DFT results

| crystal | case | method | remark | log10 of the rate constant in s⁻¹ at 400 °C | log10 of the rate constant in s⁻¹ at 600 °C | log10 of the rate constant in s⁻¹ at 800 °C | log10 of the rate constant in s⁻¹ at 1000 °C |
|---|---|---|---|---|---|---|---|
| otherwise clean Si(001)-2×1 | reaction In(CH3)2* → InCH3* + CH3* (decomposition of an adsorbed fragment; the group's CH3 moves to a surface Si atom that is three or more bonds from its site, and its In atom bonds to a surface Si atom that is two bonds from its site) at the two atoms of one dimer (Si-In(CH3)2 and Si-CH3), 2.36 nm² cell | transition-state theory on HSE06-D3(BJ)//r2SCAN+rVV10 | r2SCAN+rVV10 missed its lab check on barriers; the path was followed in a higher electronic state; the surface rearranged as it relaxed | 10.9 | 11.3 | 11.6 | 11.8 |